gallium(II) selenide (GaSe) (space group P-6m2), Li_Se center (site 1 of 2), substituted fraction x = 1/16 by rVV10 (remark: doubtful: the moment doesn't fit the electron count, so bands are partly filled on this k-mesh) -> total spin magnetic moment of the cell 0.778 μ_B, largest local spin magnetic moment μ_spin 0.061 μ_B
SiO2 (space group C2/c), V substituting for Si (site 1 of 2), 16.7% V by PBEsol -> total spin magnetic moment of the cell 1 μ_B, largest local spin magnetic moment μ_spin 0.747 μ_B
D019 MoCo3 by HSE12s -> total spin magnetic moment of the cell 37.67 μ_B, largest local spin magnetic moment μ_spin 2.103 μ_B
BaCe2ZnS5 (space group I4/mcm), P_S center (4-fold site), substituted fraction x = 1/20 by PBEsol -> total spin magnetic moment of the cell 7 μ_B, largest local spin magnetic moment μ_spin 0.850 μ_B
Cd2OS (space group I-42d), P substituting for S, 25% P by HSE06 -> total spin magnetic moment of the cell 1 μ_B, largest local spin magnetic moment μ_spin 0.298 μ_B
BiTe2Br4 (space group P-1), I_Te center (site 2 of 2), substituted fraction x = 1/8 by rVV10 -> total spin magnetic moment of the cell 1 μ_B, largest local spin magnetic moment μ_spin 0.225 μ_B
Mg2Ga3AlO8 (space group C2/m), neutral V_Ga center (6-fold site), supercell size: 28 atoms by r2SCAN -> total spin magnetic moment of the cell 3 μ_B, largest local spin magnetic moment μ_spin 0.576 μ_B
KTaO3 (space group Pm-3m), Rh substituting for Ta, 1 in 8 by vdW-DF-cx -> total spin magnetic moment of the cell 2 μ_B, largest local spin magnetic moment μ_spin 0.861 μ_B
MgNi2O5 (space group C2221), neutral V_O center (next to 2 Mg and 2 Ni), supercell size: 32 atoms by HLE16 (remark: doubtful) -> total spin magnetic moment of the cell 0.115 μ_B, largest local spin magnetic moment μ_spin 1.413 μ_B
LaYO3 (space group P6/mmm), N substituting for O, 1 in 18 by PBEsol -> total spin magnetic moment of the cell 1 μ_B, largest local spin magnetic moment μ_spin 0.694 μ_B
Mg3CdZn2S6 (space group R3m), neutral Zn vacancy (site 2 of 2), 48-atom cell by PBEsol (remark: doubtful) -> total spin magnetic moment of the cell 0.222 μ_B, largest local spin magnetic moment μ_spin 0.048 μ_B
HgZn5Te6 (space group R3), neutral Zn_Te center (site 2 of 4), supercell size: 24 atoms by HSE06 (remark: doubtful) -> total spin magnetic moment of the cell 2 μ_B, largest local spin magnetic moment μ_spin 0.196 μ_B
strontium peroxide (SrO2) (space group Cmcm), La_Sr center, substituted fraction x = 1/12 by r2SCAN -> total spin magnetic moment of the cell 1 μ_B, largest local spin magnetic moment μ_spin 0.493 μ_B
rock-salt SnSe (space group Fm-3m), Co substituting for Sn, 6.25% Co by HSE12 (remark: doubtful) -> total spin magnetic moment of the cell 3 μ_B
BaSrTl2I6 (space group R3), neutral Sr-on-Tl antisite (site 2 of 2), 30-atom cell by r2SCAN -> total spin magnetic moment of the cell 1 μ_B, largest local spin magnetic moment μ_spin 0.346 μ_B
zirconium dioxide (ZrO2) (space group Pca21), Y_Zr center, substituted fraction x = 1/8 by PBEsol -> total spin magnetic moment of the cell 0.984 μ_B, largest local spin magnetic moment μ_spin 0.152 μ_B
Ba2LaTaO6 (space group R-3), Te_Ta center, substituted fraction x = 1/4 by r2SCAN+rVV10 (remark: doubtful) -> total spin magnetic moment of the cell 0.926 μ_B
barium manganese niobate (Ba3MnNb2O9) (space group P-3m1), neutral V_O center (next to 2 Nb), supercell size: 30 atoms by r2SCAN+rVV10 -> total spin magnetic moment of the cell 10 μ_B, largest local spin magnetic moment μ_spin 4.236 μ_B
Sr4PSbI2 (space group P2/m), Sn substituting for Sb, 1 in 4 by TASK -> total spin magnetic moment of the cell 0.986 μ_B, largest local spin magnetic moment μ_spin 0.380 μ_B
CoCuF6 (space group C2/m), Ag_Cu center, substituted fraction x = 1/4 by vdW-DF-cx (remark: doubtful: the moment doesn't fit the electron count, so bands are partly filled on this k-mesh) -> total spin magnetic moment of the cell 13.68 μ_B, largest local spin magnetic moment μ_spin 2.725 μ_B
monoclinic sodium hexafluorovanadate(III), Zr_V center, substituted fraction x = 1/4 by r2SCAN -> total spin magnetic moment of the cell 7 μ_B, largest local spin magnetic moment μ_spin 1.930 μ_B
LiBaP (space group P63/mmc), neutral F_i center, supercell size: 24 atoms by optPBE-vdW (remark: doubtful: the moment doesn't fit the electron count, so bands are partly filled on this k-mesh) -> total spin magnetic moment of the cell 0.632 μ_B, largest local spin magnetic moment μ_spin 0.082 μ_B
VP2O7 (space group P1), Cl_O center (site 2 of 4), substituted fraction x = 1/28 by optB88-vdW -> total spin magnetic moment of the cell 4.999 μ_B, largest local spin magnetic moment μ_spin 1.720 μ_B
K2CuIrH6 (space group P-3m1), neutral Cu vacancy, 60-atom cell by r2SCAN+D3(BJ)-ATM -> total spin magnetic moment of the cell 1 μ_B, largest local spin magnetic moment μ_spin 0.288 μ_B
scandium aluminate perovskite (space group Pnma), Te_Al center, substituted fraction x = 1/8 by TM -> total spin magnetic moment of the cell 1 μ_B, largest local spin magnetic moment μ_spin 0.299 μ_B
cubic SrTiO3 (space group Pm-3m), Mo substituting for Ti, 1 in 8 by r2SCAN+rVV10 (remark: doubtful: the moment doesn't fit the electron count, so bands are partly filled on this k-mesh) -> total spin magnetic moment of the cell 1.333 μ_B, largest local spin magnetic moment μ_spin 0.636 μ_B
UO2 (space group Fm-3m), neutral O vacancy, 24-atom cell by r2SCAN -> total spin magnetic moment of the cell 16.43 μ_B, largest local spin magnetic moment μ_spin 2.100 μ_B
wolframite-type magnesium tungsten oxide, Si_W center, substituted fraction x = 1/4 by PBEsol+SOC -> total spin magnetic moment of the cell 1.999 μ_B, largest local spin magnetic moment μ_spin 0.521 μ_B, maximum on-site orbital magnetic moment (absolute value) 0.003 μ_B
Ag2ZnSiTe4 (space group I-4), Sb_Si center, 20% Sb-doped by PBEsol+U (remark: doubtful) -> total spin magnetic moment of the cell 0.241 μ_B, largest local spin magnetic moment μ_spin 0.023 μ_B
Al3B3P4As2 (space group Cm), neutral V_As center (4-fold site), supercell size: 48 atoms by PBEsol -> total spin magnetic moment of the cell 1 μ_B, largest local spin magnetic moment μ_spin 0.242 μ_B
lutetium tantalate (LuTaO4) (space group P21/c), neutral Ta_i center, supercell size: 48 atoms by r2SCAN -> total spin magnetic moment of the cell 1 μ_B, largest local spin magnetic moment μ_spin 0.202 μ_B
K3WO3F3 (space group R3), Ba substituting for K (site 2 of 3), 1 in 12 by r2SCAN+D3(BJ)-ATM -> total spin magnetic moment of the cell 1 μ_B, largest local spin magnetic moment μ_spin 0.139 μ_B